formula & symmetry & method & formation energy [eV per atom] & measured \\
\hline
BaCe$_2$O$_4$ & Pnma & r²SCAN+rVV10 & -3.47 & - \\
LaRh$_2$Ge$_2$ & I4/mmm & r2SCAN & -0.97 & - \\
Ca$_2$NiC & P$\bar{6}$m2 & r2SCAN & 0.06 & - \\
Ca2FeMoO6 & P21/c & r²SCAN+U & -2.55 & - \\
Th2S3 & Pnma & r2SCAN & -2.23 & formation enthalpy -262 kcal/mol (298 K) \\
Ag$_2$InGaTe$_2$Se$_2$ & C2 & r²SCAN+rVV10 & -0.40 & - \\
HfGe2F8 & C2/m & r²SCAN+D4 & -3.01 & - \\
Al$_2$GaInO$_6$ & Pna2$_1$ & r2SCAN & -2.60 & - \\
Zn$_2$SnO$_4$ & Pbam & r²SCAN+rVV10 & -1.76 & - \\
YTaSi$_2$ & R$\bar{3}$m & r2SCAN & -0.43 & - \\
NaLaCuTe4 & P4/nmm & r²SCAN+rVV10 & -0.97 & - \\
AuO & P21/c & r2SCAN & -0.11 & - \\